First-principles data

- hydrogen interstitial in a-InGaZnO4, charge -1, as a hydroxyl whose O is bonded to Zn at 1.96 Å, Ga at 2.08 Å, Zn at 2.31 Å, with the next O 2.5 Å from H: r²SCAN (remark: a learned potential made the glass; this method's wavenumbers just missed their lab check) harmonic ν(O-H) 3682 1/cm, O–H bond distance 0.970 Å, Bader charge of the hydrogen atom 0.57 e